crystal & case & method & remark & C44 [GPa] & C55 [GPa] & C66 [GPa] \\
\hline
polar orthorhombic (Pca21) HfO2 with Nd on 6.25% of the cation sites and compensating vacancies on 1.56% of the O sites & (001) film at 0% biaxial strain, one quasi-random Hf30Nd2O63 cell, single domain, axis 1 the long one and 3 along the polarization as counted from fluorite & GGA-PBEsol & not checked against measurements & 85 & 79 & 115 \\
polar Pca2₁ ZrO$_{2}$ with cation-site fractions of 3.12% La and 3.12% V & unstressed, one Zr$_{30}$LaVO$_{64}$ special quasi-random structure, single-domain, long axis labelled 1, positive 3 along the polarization relative to the fluorite parent phase & r2SCAN meta-GGA & not checked against measurements & 77 & 62 & 99 \\
polar Pca2₁ ZrO$_{2}$ with cation-site fractions of 6.25% Ba and 12.5% Ta & unstressed, one Zr$_{26}$Ta$_{4}$Ba$_{2}$O$_{64}$ special quasi-random structure, single-domain, long axis labelled 1, positive 3 along the polarization relative to the fluorite parent phase & r2SCAN+rVV10 & not checked against measurements & 83 & 77 & 104 \\
ferroelectric orthorhombic ZrO$_{2}$ (space group Pca21) with 1.56% of the anion sites occupied by S & 0 GPa, relaxed Zr$_{32}$O$_{63}$S supercell, single domain, 1-axis on the long axis, 3-axis on the polarization vector as defined from cubic fluorite & r2SCAN+rVV10 & not checked against measurements & 84 & 89 & 123 \\